With rev-vdW-DF2, we obtain for the reaction Cu(Me-amd)* → Cu* + Me-amd* on Al/Cu-terminated η2-CuAl(001) (axes b < c < a) (Me-amd: N,N'-dimethylacetamidinate) a r(Cu···N) of the scissile bond in the transition structure of 3.02 Å, an abs(ν_imag) at the TS, rigid slab of 37 1/cm, a net Bader charge of the adsorbate at the transition state of -1.32 e and a ZPE correction to Ea,fwd of -0.01 eV.